[DFT-PBEsol] zinc-blende GaSb (space group F-43m), Y on Ga's site, neutral, Y relaxed off the site, like an interstitial beside a vacancy (remark: from a small supercell, whose images affect the defect strongly; the host's gap nearly or wholly closes in this functional): on-site IFC of Y (softest axis) = 6.3 eV/Å², on-site force constant of Y along the intermediate principal axis = 8.2 eV/Å², Y self-force constant along the stiffest principal axis = 8.2 eV/Å²